First-principles data

At the RPBE level, CsRbPb2I6 in P4/mmm (at 4.5 GPa) shows a theoretical lowest direct band-gap energy E_dir of 0.664 eV.
At the DFT (PBE) level, HfV₂C₂Si in P3m1 (biaxially strained by -3.6% in the (0001) plane, cell otherwise fixed) shows a density of electronic states g(E) within roughly 0.2 eV on either side of the Fermi level of 0.681 states/eV per atom and an average of the two in-plane principal stresses (tension taken as positive) of -17.28 GPa.
At the HSE06@PBE level, In₂GeSiO₇ in Cm shows a theoretical bandgap of 4.0 eV.
According to DFT (r2SCAN), alpha-tungsten trioxide in P4/nmm has a bulk modulus of 177 GPa. Experiment gives WO3 (P21/c) a bulk modulus of 27 GPa.
According to PET-OMAD-S (machine-learned potential), ordered Sn₀.₂Si₀.₈C in I4̄m2 has a lowest zone-centre optic mode frequency (negative when imaginary) of 135.2 cm^-1.
At the HSE06@PBE level, monoclinic InGaO₃ in C2/m shows a theoretical bandgap of 3.4 eV. Measurements on InGaO3 (C2/m) find a band gap of 3.3 eV (β-Ga2O3 type, approximate).
According to DFT (PBEsol), Si3CGe2 in P3m1 (at 2 GPa) has a volumetric strain of -2.065 %.
According to rev-vdW-DF2, 1T-hafnium diselenide in P3̄m1 (uniaxial strain ε = -1.5% along [112̄0]) has a V/N of 25 Å³/atom.